DFT results

crystal; theory; remark; energy change of the surface reaction, each species adsorbed on its own [eV]
transfer of one hydrogen atom from adsorbed Mo(NH3)(PF3)4 to the Mo/N-terminated β-Mo2N(001) surface to leave adsorbed Mo(NH2)(PF3)4; rev-vdW-DF2; this method puts whole depositions too far uphill; -1.74